PBE+D3(BJ) gives BiC₂V (R3m, no. 160) (remark: doubtful: the gap is so narrow that the bands may be inverted) a mean electron mass of 0.86 electron masses.